First-principles data

According to LAK on r²SCAN geometries, an In atom (bonded to 5 O; 3.18 Å from the defect) at an O vacancy holding two H (charge 0; as two H on metals; the missing O was bonded to 2 In and 1 Ga; nearest metals Ga at 1.8 Å, In at 2.3 Å, Zn at 2.8 Å, In at 2.9 Å and Zn at 3.5 Å) in a-InGaZnO4 (cooling rate 270 K/ps) (remark: such values missed their lab check, which had only other elements; a learned potential made the glass; includes a lasting rearrangement of the glass) has a quadrupole coupling C_Q of ¹¹⁵In of 160 MHz. At the transition-state theory on ωB97M-V//r²SCAN+rVV10 level, butanoic acid adsorbed on amorphous SiO2 surface with an OH density of 4.1 nm⁻² (1.45 nm² cell) (remark: not checked against measurements; one patch of a glass that a learned potential made; the slab has a lower form) shows a Arrhenius activation energy of molecular desorption (250 °C) of 1.21 eV, a log10 of the rate constant of molecular desorption in s⁻¹ (150 °C) of 4.1, a log10 of the rate constant of molecular desorption in s⁻¹ (250 °C) of 6.9, a log10 of the rate constant of molecular desorption in s⁻¹ (350 °C) of 8.8 and a log10 of the rate constant of molecular desorption in s⁻¹ (450 °C) of 10.1.